{"compound": "KInCl4", "space_group": "I41/a", "method": "GGA-PBEsol", "formation energy [eV per atom]": -1.5}